CsTaV2O8 (space group P21/m, #11); r2SCAN; hole eff. mass (b direction): 7.3 m_e; effective mass of holes at an angle of 11° to [101]: 12 m_e; effective mass of holes at an angle of 23° to [10−1]: 29 m_e
Rb2PbCoO4 (space group I-4, #82); r2SCAN+U; valence-band hole effective mass within the ab plane: 1.6 m_e; effective hole mass along the crystallographic c axis: 20 m_e
SrLaMnNbO6 (space group Pc); r2SCAN+U; effective mass of holes at an angle of 4° to [10−1]: 5.3 m_e; mh at 23° to the (100) plane normal: 6.6 m_e; hole eff. mass (b direction): 12 m_e
Ba3YMo2O9 (space group Cm, #8); r2SCAN+U; hole eff. mass (b direction): 0.70 m_e; effective hole mass along the crystallographic c axis: 7.3 m_e
RbUReO6 (space group Imm2, #44); r2SCAN+U; effective mass of holes in the a direction: 0.57 m_e; effective hole mass along the crystallographic c axis: 1.1 m_e; hole eff. mass (b direction): 2.0 m_e
C8H12N6O7 (space group P21, #4); r2SCAN+rVV10; hole eff. mass (b direction): 9.5 m_e
Ba2YBiO6 (space group R-3, #148); r2SCAN; valence-band hole effective mass within the ab plane: 2.7 m_e; effective hole mass along the crystallographic c axis: 2.8 m_e
RbTlNiBr4 (space group P21/m, #11); r2SCAN+U+rVV10; hole effective mass at 11 degrees from the crystallographic a direction: 1.3 m_e; valence-band hole effective mass at an angle of 11° to the reciprocal axis c*: 4.1 m_e; hole eff. mass (b direction): 4.8 m_e